First-principles data

the sublimation 1/2 Fe2(C4H14NSi2)4(s) → FeC8H28N2Si4(g) (C4H14NSi2 has SMILES C[SiH](C)[N-][SiH](C)C), molecular crystal, space group P-1, 1 formula unit per primitive cell; r2SCAN-D4//rev-vdW-DF2 (remark: the same calculation in rev-vdW-DF2 missed its lab check on differences between like compounds; the crystal's bond lengths may be wrong, to judge by measurements); molar enthalpy of sublimation at T = 298 K 167.9 kJ mol⁻¹
solid Sn(tBu)2(OAc)2, molecular crystal, space group P21/c, 4 formula units per primitive cell; r2SCAN+rVV10//rev-vdW-DF2 (remark: the same calculation in rev-vdW-DF2 missed its lab check on differences between like compounds); molar enthalpy of sublimation at T = 298 K 109.7 kJ mol⁻¹
solid MgNb2(C2H6O)2(OEt)12 (C2H6O has SMILES CCO), molecular crystal, space group P-1, 1 formula unit per primitive cell, an ordered model of a disordered crystal; PBE0-D4//rev-vdW-DF2 (remark: the same calculation in rev-vdW-DF2 missed its lab check on differences between like compounds); molar enthalpy of sublimation at T = 298 K 131.5 kJ mol⁻¹
sublimation 1/2 Al2(NMe2)4(Me)2(s) → AlC5H15N2(g), molecular crystal, space group P21/c, 4 formula units per primitive cell, hypothetical packing copied from the Ga analogue, an ordered model of a disordered crystal; r2SCAN+rVV10//rev-vdW-DF2 (remark: the same calculation in rev-vdW-DF2 missed its lab check on differences between like compounds); molar enthalpy of sublimation at T = 298 K 162.5 kJ mol⁻¹